DFT results

Cr3 Mo5 N8 (space group Pmm2) by PBEsol+DMFT -> largest lasting moment of a d shell in the paramagnet 0.509 μB, largest instantaneous moment of a d shell 1.946 μB
PdNi2B (space group Cmcm) by PBEsol+DMFT -> largest lasting moment of a d shell in the paramagnet 0.096 μB, largest instantaneous moment of a d shell 1.035 μB, mass enhancement of the quasiparticles 1.386
InSb-IV (space group Cmcm), cobalt-for-indium substitution (site 1 of 2), 1 in 12 by PBEsol+DMFT -> largest lasting moment of a d shell in the paramagnet 0.149 μB, largest instantaneous moment of a d shell 1.342 μB
Al5 Ni1 (space group P4/mmm) by PBEsol+DMFT -> largest lasting moment of a d shell in the paramagnet 0.044 μB, largest instantaneous moment of a d shell 0.947 μB, mass enhancement of the quasiparticles 1.049
Ba2 O9 V3 (space group P2_1) by PBEsol+DMFT -> largest lasting moment of a d shell in the paramagnet 0.992 μB, largest instantaneous moment of a d shell 1.578 μB
Co1 Pt1 (space group P4/nmm) by PBEsol+DMFT -> largest lasting moment of a d shell in the paramagnet 1.172 μB, largest instantaneous moment of a d shell 1.749 μB, mass enhancement of the quasiparticles 2.722
Al1 Fe2 Zn1 (space group I4/mmm) by PBEsol+DMFT -> largest lasting moment of a d shell in the paramagnet 1.827 μB, largest instantaneous moment of a d shell 2.294 μB
Co1 Mn2 Ni1 (space group I-4m2), (100)-oriented surface, 5.2 Å film by PBEsol+DMFT -> largest lasting moment of a d shell in the paramagnet 3.596 μB, largest instantaneous moment of a d shell 3.736 μB
Co1 Fe1 Ga1 (space group I4mm), (100)-oriented surface, 7.1 Å film by PBEsol+DMFT -> largest lasting moment of a d shell in the paramagnet 2.577 μB, largest instantaneous moment of a d shell 2.759 μB
Ni4TeSSe6 (space group Cm) by PBEsol+DMFT -> largest lasting moment of a d shell in the paramagnet 0.086 μB, largest instantaneous moment of a d shell 1.094 μB, mass enhancement of the quasiparticles 1.155
Cr1 Ga2 Sb2 (space group Ibam), (010)-oriented surface, 11.7 Å film by PBEsol+DMFT -> largest lasting moment of a d shell in the paramagnet 2.236 μB, largest instantaneous moment of a d shell 2.805 μB
Al4 Cu1 Ti1 (space group I4/mmm) by PBEsol+DMFT -> largest lasting moment of a d shell in the paramagnet 0.389 μB, largest instantaneous moment of a d shell 1.701 μB
Fe1 Ni2 Rh1 (space group I4/mmm) by PBEsol+DMFT -> largest lasting moment of a d shell in the paramagnet 2.444 μB, largest instantaneous moment of a d shell 2.720 μB
Mn2FePtNiPd7 (space group Cm) by PBEsol+DMFT -> largest lasting moment of a d shell in the paramagnet 4.056 μB, largest instantaneous moment of a d shell 4.140 μB
W2Fe3Si (space group P63/mmc), (10-10) surface, 8.1 Å film by PBEsol+DMFT -> largest lasting moment of a d shell in the paramagnet 1.759 μB, largest instantaneous moment of a d shell 2.297 μB, mass enhancement of the quasiparticles 2.384
xifengite (Fe5Si3), lithium-for-iron substitution (8-fold site), 5% Li by PBEsol+DMFT -> largest lasting moment of a d shell in the paramagnet 0.837 μB, largest instantaneous moment of a d shell 1.896 μB
Co3 Cu1 S8 (space group R-3), iridium-for-cobalt substitution, 1 in 6 by PBEsol+DMFT -> largest lasting moment of a d shell in the paramagnet 0.696 μB, largest instantaneous moment of a d shell 1.483 μB
Cu2 Ge1 O4 (space group C2/c), tin-for-germanium substitution, 1 in 4 by PBEsol+DMFT -> largest lasting moment of a d shell in the paramagnet 0.865 μB, largest instantaneous moment of a d shell 0.943 μB
Al2 Fe8 Si1 (space group C2/m), (001)-oriented surface, 10.6 Å film by PBEsol+DMFT -> largest lasting moment of a d shell in the paramagnet 2.282 μB, largest instantaneous moment of a d shell 2.573 μB
Cr1 Ga1 Ni14 (space group P4/mmm) by PBEsol+DMFT -> largest lasting moment of a d shell in the paramagnet 2.354 μB, largest instantaneous moment of a d shell 3.020 μB
Mn3 Pt1 (space group Pm-3m), (311)-oriented surface, 5.4 Å film by PBEsol+DMFT -> largest lasting moment of a d shell in the paramagnet 3.828 μB, largest instantaneous moment of a d shell 3.930 μB
enargite-type Cu3PS4, chromium-for-copper substitution (site 1 of 2), 16.7% Cr by PBEsol+DMFT -> largest lasting moment of a d shell in the paramagnet 4.688 μB, largest instantaneous moment of a d shell 4.722 μB
Co3 Fe2 (space group I4/mmm) by PBEsol+DMFT -> largest lasting moment of a d shell in the paramagnet 2.246 μB, largest instantaneous moment of a d shell 2.579 μB
C40 CrSi2, iron-for-silicon substitution, 1 in 18 by PBEsol+DMFT -> largest lasting moment of a d shell in the paramagnet 2.100 μB, largest instantaneous moment of a d shell 2.436 μB
Br5 Cs2 Mo1 O1 (space group I4mm) by PBEsol+DMFT -> largest lasting moment of a d shell in the paramagnet 0.942 μB, largest instantaneous moment of a d shell 1.766 μB
S2 Se2 Sn1 V1 (space group Pm), bismuth-for-tin substitution (next to 1 S and 5 Se), 25% Bi by PBEsol+DMFT -> largest lasting moment of a d shell in the paramagnet 0.639 μB, largest instantaneous moment of a d shell 1.905 μB
Co1 Mn1 S2 (space group P-4m2) by PBEsol+DMFT -> largest lasting moment of a d shell in the paramagnet 0.786 μB, largest instantaneous moment of a d shell 2.167 μB, mass enhancement of the quasiparticles 1.734
Co1 Cu4 Pt2 (space group Immm), (010)-oriented surface, 3.6 Å film by PBEsol+DMFT -> largest lasting moment of a d shell in the paramagnet 1.877 μB, largest instantaneous moment of a d shell 1.966 μB
L21 NbCo2Al, indium-for-niobium substitution, 1 in 8 by PBEsol+DMFT -> largest lasting moment of a d shell in the paramagnet 0.591 μB, largest instantaneous moment of a d shell 1.707 μB
B1 Mn2 (space group Fddd) by PBEsol+DMFT -> largest lasting moment of a d shell in the paramagnet 0.372 μB, largest instantaneous moment of a d shell 1.977 μB, mass enhancement of the quasiparticles 1.471
Fe5 Hf6 Ni1 (space group C2/m), cobalt-for-iron substitution (site 2 of 3), 1 in 10 by PBEsol+DMFT -> largest lasting moment of a d shell in the paramagnet 0.495 μB, largest instantaneous moment of a d shell 1.698 μB
C1 V1 Zr2 (space group P6_3/mmc) by PBEsol+DMFT -> largest lasting moment of a d shell in the paramagnet 2.105 μB, largest instantaneous moment of a d shell 2.756 μB